Relaxed structures from a DFT study of interstitial O in Y2O3 (Ia-3)

They can include metastable forms, forms that only their symmetry keeps from distorting, and reference structures, such as a clean host or a free molecule. Many lattices were held, and may come from another functional. Learned potentials proposed many of the starting structures, and made any amorphous part.

A supercell with the defect (49 O and 32 Y atoms), relaxed in r2SCAN:
81
Lattice="0 10.6089 0 0 0 -10.6089 -10.6089 0 0" pbc="T T T"
Y -10.592 0.019 -10.593
Y -2.656 2.304 -10.605
Y -7.952 8.309 -10.6
O -6.269 1.799 -10.417
O -3.82 3.926 -9.575
O -9.125 6.69 -9.576
O -1.503 9.236 -9.568
O -7.176 1.455 -9.305
O -1.047 1.494 -9.222
O -9.616 3.851 -9.232
O -4.265 6.817 -9.24
O -6.354 9.146 -9.196
O -3.936 1.015 -9.08
O -6.704 4.311 -9.133
O -1.393 6.348 -9.119
O -9.244 9.543 -9.082
Y -5.341 2.653 -8.334
Y -0.018 7.95 -8.3
Y -8.317 5.313 -7.962
Y -3.008 5.292 -7.97
Y -2.3 10.607 -7.941
Y -7.668 10.5 -7.821
Y -10.604 2.652 -7.612
Y -5.292 7.942 -7.598
O -9.246 1.031 -6.764
O -1.386 4.259 -6.811
O -6.689 6.347 -6.801
O -3.92 9.549 -6.793
O -6.348 1.458 -6.668
O -4.286 3.794 -6.714
O -9.575 6.803 -6.684
O -1.035 9.113 -6.672
O -9.116 3.922 -6.351
O -3.805 6.666 -6.352
O -1.492 1.378 -6.339
O -6.779 9.195 -6.294
Y -5.281 0.006 -5.293
Y -0.003 0.005 -5.279
Y -7.947 2.307 -5.298
Y -2.665 2.996 -5.322
Y -5.313 5.284 -5.321
Y -0.009 5.3 -5.31
Y -7.968 7.595 -5.294
Y -2.644 8.288 -5.306
O -3.797 1.379 -4.269
O -6.802 3.927 -4.284
O -1.492 6.677 -4.261
O -9.095 9.241 -4.246
O -9.555 1.499 -3.914
O -1.055 3.802 -3.942
O -6.342 6.794 -3.941
O -4.242 9.111 -3.932
O -6.667 1.049 -3.797
O -3.932 4.256 -3.825
O -9.245 6.358 -3.827
O -1.362 9.552 -3.81
Y -5.302 2.653 -2.97
Y -10.599 7.962 -2.99
Y -2.967 0.006 -2.671
Y -7.607 5.332 -2.681
Y -2.316 5.3 -2.666
Y -8.278 0.02 -2.627
Y -0.016 2.653 -2.318
Y -5.298 7.944 -2.334
O -1.354 1.035 -1.49
O -6.348 3.921 -1.456
O -9.267 4.309 -1.532
O -3.926 6.35 -1.507
O -6.65 9.553 -1.48
O -4.191 1.468 -1.406
O -1.048 6.804 -1.387
O -9.55 9.13 -1.364
O -1.513 3.926 -1.051
O -6.806 6.709 -1.053
O -3.762 9.205 -1.084
O -9.121 1.414 -1.042
Y -8.022 3.121 -0.073
Y -5.312 5.314 -0.016
Y -0.029 5.322 -0.004
Y -2.64 7.601 -0.007
Y -5.187 10.489 -0.009

A supercell with the defect (49 O and 32 Y atoms), relaxed in HSE06:
81
Lattice="0 10.6089 0 0 0 -10.6089 -10.6089 0 0" pbc="T T T"
Y -10.593 0.018 -10.594
Y -2.656 2.302 -10.605
Y -7.95 8.313 -10.602
O -6.319 1.758 -10.354
O -3.822 3.925 -9.573
O -9.127 6.693 -9.575
O -1.499 9.235 -9.566
O -7.223 1.509 -9.255
O -1.046 1.493 -9.225
O -9.611 3.861 -9.233
O -4.261 6.818 -9.241
O -6.355 9.169 -9.199
O -3.932 1.018 -9.086
O -6.698 4.317 -9.137
O -1.391 6.349 -9.124
O -9.243 9.541 -9.084
Y -5.342 2.655 -8.333
Y -0.016 7.95 -8.303
Y -8.316 5.314 -7.965
Y -3.009 5.293 -7.971
Y -2.298 -0.001 -7.942
Y -7.674 10.499 -7.815
Y -10.6 2.654 -7.612
Y -5.29 7.945 -7.599
O -9.246 1.032 -6.755
O -1.384 4.257 -6.81
O -6.686 6.35 -6.8
O -3.918 9.549 -6.791
O -6.346 1.452 -6.659
O -4.279 3.797 -6.714
O -9.571 6.8 -6.686
O -1.039 9.115 -6.674
O -9.116 3.921 -6.355
O -3.808 6.668 -6.357
O -1.487 1.379 -6.343
O -6.775 9.191 -6.298
Y -5.282 0.004 -5.292
Y -0.004 0.005 -5.279
Y -7.947 2.304 -5.295
Y -2.661 2.997 -5.323
Y -5.311 5.285 -5.322
Y -0.006 5.299 -5.311
Y -7.965 7.591 -5.295
Y -2.644 8.29 -5.307
O -3.799 1.377 -4.268
O -6.796 3.926 -4.281
O -1.487 6.677 -4.261
O -9.099 9.239 -4.249
O -9.555 1.493 -3.913
O -1.054 3.805 -3.942
O -6.344 6.789 -3.94
O -4.24 9.11 -3.932
O -6.669 1.05 -3.795
O -3.928 4.254 -3.83
O -9.24 6.358 -3.83
O -1.363 9.55 -3.813
Y -5.3 2.653 -2.976
Y -10.598 7.961 -2.995
Y -2.968 0.005 -2.674
Y -7.602 5.329 -2.68
Y -2.311 5.3 -2.667
Y -8.281 0.017 -2.629
Y -0.015 2.651 -2.316
Y -5.295 7.939 -2.334
O -1.358 1.038 -1.488
O -6.347 3.918 -1.454
O -9.263 4.302 -1.532
O -3.922 6.35 -1.506
O -6.648 9.546 -1.482
O -4.197 1.461 -1.403
O -1.047 6.802 -1.389
O -9.547 9.13 -1.365
O -1.51 3.926 -1.053
O -6.8 6.708 -1.053
O -3.757 9.201 -1.089
O -9.127 1.411 -1.047
Y -8.02 3.123 -0.073
Y -5.31 5.313 -0.017
Y -0.026 5.323 -0.006
Y -2.636 7.597 -0.009
Y -5.174 10.487 -0.022

A supercell with the defect (49 O and 32 Y atoms), relaxed in PBEsol:
81
Lattice="0 10.6089 0 0 0 -10.6089 -10.6089 0 0" pbc="T T T"
Y -10.594 0.018 -10.594
Y -2.656 2.298 -10.605
Y -7.952 8.313 -10.601
O -6.266 1.801 -10.411
O -3.823 3.926 -9.573
O -9.133 6.691 -9.573
O -1.494 9.233 -9.566
O -7.161 1.464 -9.297
O -1.049 1.488 -9.222
O -9.61 3.855 -9.229
O -4.26 6.81 -9.237
O -6.357 9.15 -9.197
O -3.931 1.017 -9.088
O -6.704 4.31 -9.137
O -1.394 6.35 -9.125
O -9.24 9.541 -9.09
Y -5.337 2.656 -8.34
Y -0.016 7.951 -8.306
Y -8.322 5.311 -7.963
Y -3.013 5.294 -7.97
Y -2.295 10.607 -7.942
Y -7.662 10.503 -7.822
Y -10.605 2.653 -7.606
Y -5.293 7.942 -7.594
O -9.244 1.033 -6.759
O -1.388 4.257 -6.804
O -6.691 6.349 -6.794
O -3.92 9.548 -6.787
O -6.353 1.455 -6.666
O -4.28 3.801 -6.715
O -9.573 6.796 -6.686
O -1.041 9.119 -6.675
O -9.124 3.92 -6.353
O -3.813 6.669 -6.355
O -1.486 1.381 -6.342
O -6.777 9.194 -6.3
Y -5.283 0.007 -5.293
Y -0.004 0.004 -5.281
Y -7.949 2.302 -5.297
Y -2.664 3.003 -5.321
Y -5.313 5.285 -5.321
Y -0.009 5.301 -5.309
Y -7.968 7.589 -5.295
Y -2.646 8.295 -5.306
O -3.807 1.381 -4.269
O -6.794 3.925 -4.28
O -1.486 6.68 -4.258
O -9.105 9.238 -4.246
O -9.555 1.49 -3.913
O -1.057 3.81 -3.938
O -6.346 6.789 -3.939
O -4.242 9.117 -3.931
O -6.672 1.051 -3.801
O -3.929 4.255 -3.831
O -9.242 6.36 -3.831
O -1.367 9.55 -3.817
Y -5.302 2.653 -2.979
Y -10.601 7.962 -2.997
Y -2.974 0.007 -2.673
Y -7.6 5.331 -2.679
Y -2.31 5.301 -2.664
Y -8.287 0.017 -2.63
Y -0.016 2.652 -2.312
Y -5.298 7.943 -2.328
O -1.358 1.038 -1.485
O -6.347 3.922 -1.456
O -9.262 4.303 -1.525
O -3.922 6.354 -1.5
O -6.653 9.548 -1.476
O -4.192 1.463 -1.407
O -1.051 6.798 -1.388
O -9.548 9.134 -1.367
O -1.505 3.924 -1.053
O -6.797 6.708 -1.054
O -3.768 9.205 -1.088
O -9.127 1.413 -1.046
Y -8.018 3.122 -0.072
Y -5.312 5.313 -0.016
Y -0.028 5.321 -0.003
Y -2.639 7.596 -0.007
Y -5.187 10.489 -0.013

A supercell with the defect (49 O and 32 Y atoms), relaxed in RPBE:
81
Lattice="0 10.6089 0 0 0 -10.6089 -10.6089 0 0" pbc="T T T"
Y -10.589 0.022 -10.592
Y -2.656 2.305 -10.602
Y -7.95 8.309 -10.6
O -6.304 1.761 -10.401
O -3.815 3.929 -9.58
O -9.121 6.688 -9.582
O -1.509 9.24 -9.573
O -7.239 1.488 -9.274
O -1.041 1.503 -9.225
O -9.622 3.849 -9.235
O -4.268 6.827 -9.244
O -6.352 9.149 -9.195
O -3.937 1.013 -9.07
O -6.698 4.323 -9.129
O -1.391 6.343 -9.113
O -9.246 9.544 -9.075
Y -5.349 2.652 -8.333
Y -0.019 7.95 -8.3
Y -8.316 5.314 -7.964
Y -3.009 5.291 -7.971
Y -2.297 0 -7.939
Y -7.674 10.489 -7.809
Y -10.601 2.654 -7.612
Y -5.29 7.941 -7.597
O -9.249 1.027 -6.767
O -1.383 4.264 -6.819
O -6.686 6.342 -6.808
O -3.92 9.553 -6.801
O -6.341 1.462 -6.66
O -4.29 3.786 -6.713
O -9.579 6.809 -6.682
O -1.03 9.108 -6.669
O -1.495 1.377 -6.333
O -9.108 3.925 -6.348
O -3.799 6.662 -6.348
O -6.777 9.193 -6.282
Y -5.277 0.007 -5.292
Y -0.003 0.007 -5.276
Y -7.946 2.307 -5.296
Y -2.664 2.998 -5.324
Y -5.313 5.283 -5.322
Y -0.008 5.3 -5.311
Y -7.968 7.593 -5.293
Y -2.642 8.287 -5.307
O -3.789 1.377 -4.273
O -6.806 3.929 -4.286
O -1.495 6.674 -4.265
O -9.087 9.245 -4.251
O -9.557 1.505 -3.916
O -1.051 3.796 -3.946
O -6.338 6.799 -3.945
O -4.243 9.103 -3.937
O -6.662 1.045 -3.787
O -3.933 4.261 -3.82
O -9.245 6.355 -3.821
O -1.359 9.555 -3.804
Y -5.299 2.652 -2.969
Y -10.597 7.963 -2.99
Y -2.964 0.007 -2.674
Y -7.605 5.332 -2.682
Y -2.315 5.301 -2.667
Y -8.274 0.02 -2.625
Y -0.017 2.652 -2.319
Y -5.296 7.942 -2.338
O -1.353 1.031 -1.495
O -6.341 3.915 -1.455
O -9.272 4.315 -1.544
O -3.925 6.345 -1.514
O -6.643 9.552 -1.486
O -4.198 1.47 -1.398
O -1.042 6.812 -1.386
O -9.552 9.123 -1.361
O -3.746 9.203 -1.09
O -9.119 1.414 -1.044
O -1.521 3.929 -1.047
O -6.81 6.706 -1.048
Y -8.024 3.129 -0.078
Y -5.31 5.316 -0.016
Y -0.03 5.322 -0.005
Y -2.635 7.6 -0.008
Y -5.169 10.473 -0.005
